Simulation summary

With r2SCAN, we obtain for BaGa2O4 (P21) a G of 35 GPa and a Young's modulus E of 91 GPa.

Calculations on Ag2CuSbS4 (I-42m) with r2SCAN+rVV10 yield an atomic volume of 22.0 Å3/atom.